ordered Mg0.8Cd0.2Se in P3m1, trigonal by r²SCAN, an upper bound → polar well depth 64.6 meV per atom, energy barrier for polarization reversal 64.6 meV per atom